Calculated properties

At the PBE0-1/3 level, C12H14MnN4O14 (space group P-1) (at 0.5 GPa) shows a maximum site-projected spin moment of 4.523 Bohr magnetons.
According to HSE06, CsF5KMoO (space group Imm2) (+2% biaxial strain in the (010) plane, other dimensions held) has a maximum site-projected spin moment of 0.910 Bohr magnetons, an E_strain of 0.065 meV/atom and a half-trace of the in-plane stress tensor (compression negative) of 0.333 GPa.
At the HSE06 level, MnNa2O8P2Pb (space group P-3m1) shows a maximum site-projected spin moment of 4.611 Bohr magnetons.
According to r2SCAN, Ba6Ni5O15 (space group R32) (+1% biaxial strain in the (10-10) plane) has a maximum site-projected spin moment of 1.619 Bohr magnetons, an E_strain of 1.655 meV/atom and a half-trace of the in-plane stress tensor (compression negative) of 2.141 GPa.
At the HSE06 level, Cr2MnO8 (space group P-3) (spins parallel) shows a maximum site-projected spin moment of 2.863 Bohr magnetons.
At the HSE06 level, F6KU (space group R-3) shows a maximum site-projected spin moment of 0.855 Bohr magnetons.
At the AM05+U level, AmOCl (americium oxychloride) (space group P4/nmm) (+1.5% uniaxial strain along [110]) shows a maximum site-projected spin moment of 6.115 Bohr magnetons.
According to PBEsol, BaCu3O4 (space group Cmmm) (-2.25% uniaxial strain along [100], other dimensions held) (remark: doubtful) has a maximum site-projected spin moment of 0.162 Bohr magnetons and an E_strain of 6.661 meV/atom.